Within r2SCAN+rVV10, an Al atom (in CH3Al; bonded to C, and to 2 O of the surface) of the adsorbed product of the step O-H* + O-AlMe2* → (O)2AlMe* + CH4 (earlier: AlMe3 monomer binds at O-H and loses Me as CH4) on amorphous SiO2 with 4.1 OH per nm² (coverage 0.69 per nm²) (remark: one small patch, and a learned potential made the glass; the surface is metastable, as it has a lower form; the product may have lower forms) is found to have a bond length Al-C of 1.92 Å, a shortest bond length Al-O (to the surface) of 1.69 Å, a longest bond length Al-O (to the surface) of 1.70 Å and a height above the adsorbate-free surface's top heavy atom of 0.5 Å.